[HSE06 on r²SCAN+rVV10 geometries] layered hexagonal AlN co-doped with 8.33 cat% Ca and 8.33 cat% Hf, held flat, Al40Ca4Hf4N48 SQS supercell, one configuration, coherent with wurtzite (0001) at +1% biaxial strain (remark: not checked against measurements): E_VBM − E_VBM(wurtzite film), aligned at the anions = 0.84 eV, conduction band minimum relative to that of the wurtzite film, aligned at the anions = 0.04 eV
[HSE06 on r²SCAN+rVV10 geometries] layered hexagonal (held flat) AlN with Si on 6.25% of the cation sites and compensating vacancies on 2.08% of the cation sites, clamped to the wurtzite phase's (0001) plane at -3% biaxial strain, one quasi-random Al44Si3N48 cell (remark: not checked against measurements): E_VBM − E_VBM(wurtzite film), aligned at the anions = -0.23 eV, conduction band minimum relative to that of the wurtzite film, aligned at the anions = 0.37 eV